PBEsol predicts that Zr2CuGe4 (space group Cmcm, no. 63) (crystal structure from r2SCAN, cell edges c, a, b in order of increasing length) has a resistivity–mean free path product for transport along a, constant-λ approximation of 17.7 ×10⁻¹⁶ Ω m², a resistivity–mean free path product for transport along b, constant-λ approximation of 49.1 ×10⁻¹⁶ Ω m², a c-axis ρ₀λ figure of merit in the constant-mean-free-path approximation of 19.6 ×10⁻¹⁶ Ω m² and a ρ·λ (constant-MFP model, with ρ taken as 3/Tr σ) of 23.5 ×10⁻¹⁶ Ω m².

transition-state theory on RPBE//r2SCAN+rVV10 gives the reaction SiH2CH3* → SiH2* + CH3* (decomposition of an adsorbed fragment; the group's CH3 moves to a surface Si atom that is three or more bonds from its site, and its Si atom bonds to a surface Ge atom that is two bonds from its site) at the two atoms of one dimer (Si-SiH2CH3 and Si-H) on otherwise clean Si0.5Ge0.5(001)-(2×1) coherently strained to Si (−2.0% strain) (2.36 nm² simulation cell) (remark: r2SCAN+rVV10 missed its lab check on barriers; a state with two lone dangling bonds may have a lower, spin-polarized form; one random arrangement of the alloy) a base-10 logarithm of the rate constant (s⁻¹) at 400 °C, with the start of the path as the reference state of 1.7, a base-10 logarithm of the rate constant (s⁻¹) at 600 °C, with the start of the path as the reference state of 4.1, a base-10 logarithm of the rate constant (s⁻¹) at 800 °C, with the start of the path as the reference state of 5.6 and a base-10 logarithm of the rate constant (s⁻¹) at 1000 °C, with the start of the path as the reference state of 6.7.

PBE0-D3(BJ)/SMD//B3LYP-D4 predicts that aqueous-phase scission of the silicon–germanium bond in SiH2(GeH3)-GeH3 (a molecular model for SiGe) by the NH2O⁻ ion (microsolvated by 3 extra waters, 1 mol/L etchant, associative route) (remark: this method missed its lab check; ωB97M-V's barriers for Ge and SiGe are far above those from measured etch rates) has a Δ‡G at 25 °C (greatest increase from the reactants or any preceding local minimum) of 62.1 kJ/mol and a log10 of the per-bond transition state theory rate in s⁻¹ at 25 °C in 1 M etchant of 1.9.

optB88-vdW//rev-vdW-DF2 predicts that HCN(ads) → CN(ads) + H(ads) on the Rh(211) surface (remark: not checked against measurements) has a reaction energy with each species adsorbed separately of -0.33 eV.

PBE0-D3(BJ) on r2SCAN+rVV10 geometries predicts that the reaction B-N + NH3 → B-NH2 + H-N of one molecule with one B-N bond in SiBCN (amorphous, 8 at% H, model formula Si28B24N54C8H10) (one B–N bond (1.46 Å) chosen for a low-lying TS, with 1 N and 2 C around the attacked B, and 1 B and 2 Si around the leaving N, whose other bonds lie at 98° and 130° to it) (remark: not checked against measurements; the glass is a bond-switching model; this glass's gap and easiest reactions may be those of defects) has an energy of the unreacted molecule adjacent to the bond vs. the isolated molecule and guest-free glass of -1.49 eV.

HSE06 gives an Au-for-Ga substitution (Au_Ga) in InGaZnO4 (space group P2/m, no. 10) (Ga and Zn ordered in rows, charge +1, spin 1/2, about Cs symmetry, nucleus: O with 2 Zn at 2.00 Å, 1 Ga at 2.10 Å and 1 Au at 2.24 Å, with the most spin) a ¹⁷O Fermi contact term of -61.8 MHz, an anisotropic ¹⁷O hyperfine coupling constant b (A∥ = a + 2b) of -87.2 MHz, a nuclear quadrupole coupling constant of ¹⁷O of -10.9 MHz, a η_EFG of 0.03, a N↑ − N↓ in the atom's Voronoi cell of 0.544 electrons and a spin-up minus spin-down s occupation in the atom's PAW sphere of 0.011 electrons.

HSE06-D3(BJ)//r2SCAN+rVV10 gives bis(2,4-dimethylpentadienyl)ruthenium adsorbed on a full inhibitor layer of acetic acid (bound by AcOH + NH2* → C2H3O2* + NH3; 4.3 per nm²), less one molecule per cell, on a-Si3N4 with an areal density of 4.3 per nm² for NH2 and 4.3 per nm² for NH (1.16 nm² periodic slab model) (remark: not checked against measurements; one patch of a glass that a learned potential made; the slab has a lower form) a molecular adsorption energy (negative if bound) of -0.87 eV.

ωB97M-V/C-PCM//B3LYP-D4 predicts that Sc–O bond cleavage in Sc(OH)F(H2O)-OSc(OH)2(H2O) (a cluster model of Sc2O3) by HF in aqueous solution (1 M etchant, 3 more waters treated explicitly, bond from the metal to the incoming group forms first) (remark: this method missed its lab check; the metal has fewer neighbors than in many solids, so may react far more easily than its film; the metal may hold too few waters; ωB97M-V's barriers on metals are below measured ones; forms with a further bridge, which can be much lower, were left out) has a Δ‡G at 25 °C (greatest increase from the reactants or any preceding local minimum) of 40.6 kJ/mol and a log10 of the per-bond transition state theory rate in s⁻¹ at 25 °C in 1 M etchant of 5.7.

PBEsol predicts that the band of the Si-O stretch of O bonded to Hf and Si (one mode per cell) at the reacting site after the step O-H* + Hf(OMe)4 → O-Hf(OMe)3* + MeOH on OH-terminated α-cristobalite SiO2(101) with 4.9 single Si-OH groups per nm² (slab model with a cell area of 1.6 nm²) (remark: such values missed their lab check in r2SCAN+rVV10; the product may have lower forms) has a harm. freq. of 1026 cm^-1.

scalar-relativistic r2SCAN predicts that an isolated pair of neutral K and Bi atoms (lowest electronic state found) has a HOMO energy at 1.3 Å of -4.04 eV, a HOMO energy at 1.4 Å of -3.95 eV, a HOMO energy at 1.5 Å of -3.87 eV, a HOMO energy at 1.6 Å of -3.82 eV, a HOMO energy at 1.8 Å of -3.75 eV and a HOMO energy at 2 Å of -3.68 eV.

HSE06 gives an Al-for-Zr substitution (Al_Zr) in monoclinic ZrO2 (space group P21/c, no. 14) (remark: not checked against measurements) a most positive stable charge state of 1 e and a lowest stable defect charge state of -1 e.

ωB97M-V//ωB97X-D3(BJ) predicts that the gas-phase dissociative ionization e⁻ + PhPO3H2 → C6H6O3P (SMILES [O]P(=O)(O)c1ccccc1) + H⁺ + 2 e⁻ (parent molecule: phenylphosphonic acid) (remark: not checked against measurements) has an Eth (thermochemical, 0 K) of 18.31 eV.

PBEsol gives an interstitial As atom (As_i) in 3C-SiC (space group F-43m, no. 216) (net charge +5 e) an on-site IFC of As (softest axis) of 26.8 eV/Å², an on-site force constant of As along the intermediate principal axis of 26.8 eV/Å² and a maximum principal value of the onsite force-constant tensor Φii of the arsenic atom of 28.4 eV/Å².

transition-state theory on rev-vdW-DF2//r2SCAN+rVV10 predicts that the reaction FC6H4NH2* → FC6H4NH2 at a full inhibitor layer of FC6H4NH2 (bound by FC6H4NH2 + OH* → C6H5NF* + H2O; 3.6 per nm²) on amorphous Al2O3 with 7.2 OH per nm² (1.11 nm² cell) (remark: r2SCAN+rVV10 missed its lab check on layers' densities and losses; no saddle was found; one patch of a glass that a learned potential made; the loss may only thin the layer; the slab has a lower form; with estimated vibrations) has a log10 of the net turnover frequency in s⁻¹ at 150 °C, neglecting competing reactions of 4.9, a log10 of the net turnover frequency in s⁻¹ at 250 °C, neglecting competing reactions of 7.6, a log10 of the net turnover frequency in s⁻¹ at 350 °C, neglecting competing reactions of 9.4 and a log10 of the net turnover frequency in s⁻¹ at 450 °C, neglecting competing reactions of 10.7.

r2SCAN with a full core hole predicts that an O atom (neighbours Ga at 1.81 Å (which has 4 O), Zn at 1.93 Å (4 O), In at 2.12 Å (6 O)) in amorphous In-Ga-Zn oxide (In:Ga:Zn = 2:1:1) (defect-free, quenched sample 4, rearranged to a lower form, 1 eV broadening, energy scale calibrated to ZnO's measured peak) (remark: such values missed their lab check; a learned potential made the glass) has an O K-edge absorption onset at a cross section of 0.25 Mb of 531.93 eV, a centroid energy of the O K-edge absorption spectrum between 528 and 548 eV of 538.43 eV, an energy position of peak 1 of 2 in the O K-edge X-ray absorption near-edge structure of 534.2 eV and an O K-edge absorption peak energy (2nd of 2 peaks) of 543.3 eV.

BEEF-vdW on rescaled rev-vdW-DF2 geometries predicts that one Cl atom filling a monovacancy 2.3 Å beneath the Pt(111) surface (remark: the same calculation in rev-vdW-DF2 missed its lab check on pure metals) has an energy to replace one platinum atom with chlorine, referred to gaseous HCl less half a molecule of H2 and to solid platinum of 3.17 eV and a segregation energy ΔE_seg referenced to a like site 4.6 Å beneath the surface (negative values favour this site) of -0.21 eV.

HSE06 on r2SCAN+rVV10 geometries gives antipolar Pbca HfO2 co-doped with 12.5% Al and 6.25% Ti on the cation sublattice and charge-compensated by 3.12% vacancies on the O sublattice (zero stress, one Hf26Al4Ti2O62 special quasirandom structure (SQS)) (remark: not checked against measurements; the polar phase is strongly distorted) an energy relative to the polar orthorhombic Pca2_1 phase of 26.5 meV per formula unit.

optB88-vdW//r2SCAN+rVV10 gives (1-ethyl-1,4-cyclohexadiene)(ethylbenzene)ruthenium adsorbed on a full inhibitor layer of bis(dimethylamino)dimethylsilane (bound by SiMe2(NMe2)2 → SiC6H17N2* + ½ H2; 1.9 per nm²) on clean ruthenium (0001) surface (1.57 nm² periodic slab model) (remark: not checked against measurements) a molecular adsorption energy (negative if bound) of -0.98 eV.

r2SCAN gives rocksalt Al0.67Sc0.33N co-doped with 4.17% Be on the cation sublattice and 4.17% O on the anion sublattice (zero stress, one Al30Sc16Be2N46O2 special quasirandom structure (SQS)) (remark: the same calculation in r2SCAN+rVV10 missed its lab check) a total energy relative to the wurtzite structure of 159.0 meV per formula unit.

RPBE//r2SCAN+rVV10 predicts that the etch step (*Si)SiHF2 + HF(g) + H2O(g) → *SiH + H2O(g) + SiHF3(g) (HF breaking the last Si-Si back bond, with H2O as the proton's relay) on Si(111), with one H on each top Si atom (1.15 nm² cell) (remark: not checked against measurements) has a combined adsorption energy of the two reactant molecules before reaction (negative = exothermic) of -0.23 eV, an energy change of reaction, separated reactants to products after desorption of -1.46 eV, a reaction energy from the separated reactants to the adsorbed products, before desorption of -1.30 eV and a total desorption energy of both gaseous products of -0.16 eV.

HSE06 predicts that F on O's site next to Li on Ga's site in β-Ga2O3 (space group C2/m) (in its lowest form at each charge) (remark: the supercell may bias an open shell's anisotropy; not checked against measurements) has a dE_f/dε_∥ ((001) biaxial strain, tension positive, charge state +1, EF = E_VBM) of -113 meV/% and a strain derivative of the defect formation energy under uniaxial tension along [100], charge state +1, Fermi level at the VBM of -67 meV/%.

rev-vdW-DF2 gives P substituting for one Si atom at a depth of 6.1 Å in Si-terminated CoSi2(111) a vertical position of P above the clean surface's outermost atoms of -6.11 Å, an off-centre displacement of the phosphorus atom of 0.02 Å, a d_min(P–Co) of 2.25 Å, a d_min(P–Si) of 2.70 Å, a QTAIM charge of P of -0.29 e and a largest atomic displacement in the host lattice of 0.08 Å.

LAK ΔSCF on r2SCAN geometries gives an In atom (neighbours O at 2.12, 2.15, 2.30, 2.31, 2.39 and 2.58 Å; H at 1.84 Å; nearest metal In at 3.14 Å; 1.84 Å from the defect) at interstitial H (charge -1; as H on metal; nearest metals In at 1.8 Å, In at 2.0 Å, In at 2.2 Å, In at 3.0 Å and In at 3.4 Å) in In2O3 in the amorphous state (remark: not checked against measurements; a learned potential made the glass; usually not the lowest form at this charge; includes a lasting rearrangement of the glass; without the cell's charged background, about 0.2 eV higher per unit of positive charge) a ΔEB(In 3d) with respect to the pristine-film In average of 0.10 eV.

LAK on r2SCAN geometries predicts that tin-doped 4H-SiC (P6_3mc) containing 1.0×10²¹ cm⁻³ of substitutional Sn_Si (2.08% of that sublattice) (periodic supercell, dopant charge state q = 0, h site next to 4 C, undoped r2SCAN cell parameters, site point group 3m, SOC not included) (remark: not checked against measurements; another form is close in energy, and other methods may prefer it) has a ratio of doped to pristine conduction band velocity where EF would lie with one electron per dopant, corrected for the array's zone folding of 1, a spectral weight retained by the unfolded CB at the energy that one electron per dopant would fill it to of 98 %, a Sn contribution to the conduction band at the energy reached by filling it with one electron per dopant of 1.4 % and a site-projected conduction-band weight (replaced atom, before doping, at the level reached with one electron per dopant) of 1.6 %.

scalar-relativistic r2SCAN predicts that a neutral Mg atom interacting with a neutral Cr atom in vacuum (lowest electronic state found, unrestricted calculation) (remark: spin-contaminated, so the true ground state's may differ) has a Nα − Nβ at R = 1.2 Å of 2, a Nα − Nβ at R = 1.3 Å of 4, a Nα − Nβ at R = 1.4 Å of 4 and a Nα − Nβ at R = 1.5 Å of 4.

transition-state theory on rev-vdW-DF2 on r2SCAN+rVV10 geometries gives one NH3 molecule in methyl-terminated OSG (SiCOH) with Me/Si ≈ 0.33 (Si30C10O55H30 cell) (remark: not checked against measurements; the glass is a bond-switching model; uncertain by an order of magnitude or more; a real film may be far more permeable; in some cells what the saddle joins is unconfirmed, or a lower path may be missing, or the top is approximate, as no saddle converged) a median log10 gas permeability over 5 cells (mol·m⁻¹·s⁻¹·Pa⁻¹, dilute limit, 200 °C) of -19.2 and a median log10 gas permeability over 5 cells (mol·m⁻¹·s⁻¹·Pa⁻¹, dilute limit, 400 °C) of -17.8.

r2SCAN-D4//ωB97X-D3(BJ) gives the encounter complex of SiH2Cl2 and SiH2 preceding the gas-phase insertion that yields SiH3SiHCl2 (calculated as a singlet) (remark: not checked against measurements) a ΔH_298 with respect to the isolated reactants of -46.8 kJ/mol.

transition-state theory on HSE06-D3(BJ)//r2SCAN+rVV10 (no better than guessing on published processes) predicts that the initial uptake of dimethylbis(methylcyclopentadienyl)hafnium with no inhibitor on a-Si3N4 (4.3 NH2/nm², 4.3 NH/nm²) vs. a-SiO2 (4.1 OH/nm²) (under 10 Pa of precursor) (remark: r2SCAN+rVV10 missed its lab check on sticking probabilities; first steps on ideal surfaces, not a film's selectivity; one patch of a glass that a learned potential made; the slab has a lower form; this approach missed its lab check on selectivity) has a log10 of the uptake selectivity for Si3N4 over SiO2 (ratio of rates) at 150 °C of -7.2, a log10 of the uptake selectivity for Si3N4 over SiO2 (ratio of rates) at 250 °C of -6.3 and a log10 of the uptake selectivity for Si3N4 over SiO2 (ratio of rates) at 350 °C of -5.5.

r2SCAN gives an O atom (bonded to 1 In, 2 Ga and 1 Zn at 1.89 to 2.26 Å) in amorphous In-Ga-Zn oxide (In:Ga:Zn = 1:2:1) (defect-free, quenched sample 4) (remark: such values missed their lab check; a learned potential made the glass) an electric quadrupole coupling constant C_Q of the O-17 nucleus of 3.93 MHz and a quadrupolar asymmetry of 0.34.

r2SCAN-D4//ωB97X-D3(BJ) gives the gas-phase ion-pair formation e⁻ + n-C4F9 → 1-C4F8⁺ + F⁻ + e⁻ (parent molecule: nonafluorobutyl radical) (remark: not checked against measurements) an Eth (thermochemical, 0 K) of 9.36 eV.

r2SCAN predicts that an O atom (bonded to 1 In and 2 Ga; 2.64 Å from the defect) at interstitial H (charge -1; as a hydroxyl; nearest metals Zn at 2.5 Å, Ga at 2.5 Å, Ga at 2.6 Å, Ga at 2.8 Å and Ga at 3.2 Å) in amorphous phase of In-Ga-Zn-O with 2:3:1 cation stoichiometry (remark: not checked against measurements; a learned potential made the glass; metals trap two of the electrons, and in HSE06 such forms are almost never as stable as charge +1; without the cell's charged background, about 0.2 eV higher per unit of positive charge; with the core hole its sign may differ) has an initial-state chemical shift of the O 1s binding energy from its mean in the defect-free film of -0.04 eV and an initial-state O 1s core-level binding energy shift relative to the same atom in the defect-free structure of 0.42 eV.

ωB97M-V//ωB97X-D3(BJ) predicts that the gas-phase dissociative ionization e⁻ + NbOF3 → NbF3 + O⁺ + 2 e⁻ (remark: not checked against measurements; a ground state's spin is unsure) has an Eth (thermochemical, 0 K) of 21.38 eV.